According to HSE06 on r2SCAN geometries, a Zn atom (bonded to 4 O at 1.92 to 2.09 Å) in amorphous InGaZnO4 (cooled at 3 K/ps) (defect-free, quenched sample 4) (remark: such values missed their lab check; a learned potential made the glass) has a ⁶⁷Zn quadrupolar coupling constant C_Q of -26.0 MHz.